Crystal & System & Method & Remark & Result \\
\hline
NH₂/NH-terminated a-Si₃N₄ (4.3 and 4.3 groups/nm², respectively) following N–H* + MoO₂Br₂(g) → N–MoO₂Br* + HBr(g) & reaction MoO2Br* + H2 → MoHO2* + HBr, 1.16 nm² supercell, gas pressure 10 Pa & transition-state theory on HSE06-D3(BJ)//r2SCAN+rVV10 & not checked against measurements; its edge-sharing tetrahedra may be unusually reactive; one patch of a glass that a learned potential made; the adsorbed by-product has given its proton to another atom; the precursor's own reaction is doubtful; the slab has a lower form & log10(net TOF / s⁻¹) at 150 °C, without competing reactions -10.7; log10(net TOF / s⁻¹) at 250 °C, without competing reactions -8.1; log10(net TOF / s⁻¹) at 350 °C, without competing reactions -6.4; log10(net TOF / s⁻¹) at 450 °C, without competing reactions -5.2 \\
TS1 (In(OH)₂(H₂O)-OIn(OH)₂(H₂O) + H₂SO₄, In–O cleavage, In₂O₃ cluster model, aq.) & 3 further explicit waters, etchant at 1 mol/L, its parts already together, a path on which the metal first binds the new group; at this point: In-O forms & ωB97M-V/SMD//B3LYP-D4 & - & Wiberg bond index of the In–O bond to the leaving group 0.41; IAO charge on the central In atom 1.63 e; IAO charge on the leaving O -0.91 e; forming-bond In–O Wiberg index 0.07 \\
vacant O site at the 180° domain wall lying in the (010) plane of the polar o-phase (Pca2₁) of HfO₂ & 0 charge state, 3-coordinated O site, defect position (0.25, 0.75, 0.25) in the nonpolar parent cell, 1 defect/53 Å² of wall, tetragonal mode changing sign across the wall with polar layers in register, local Pbca structure & LDA on r2SCAN+rVV10 geometries & not checked against measurements & defect-to-DW binding energy (positive means attraction) 0.016 eV; energy difference between the two domains (absolute value) 0.001 eV \\
surface of dried amorphous SiO₂, with exposed Si atoms under strain and 1.4 free OH per square nanometre & C atom (bonded to H and 2 C; one of 5 alike) of intact adsorbed PhSH, at a coverage of 0.69/nm² & HSE06 ΔSCF on r2SCAN+rVV10 geometries & its lab check passed, but had no case like this; one small patch, and a learned potential made the glass; the surface is metastable, as it has a lower form & BE(C 1s) relative to E_vac of the surface prior to adsorption (single-line experimental calibration) 290.82 eV \\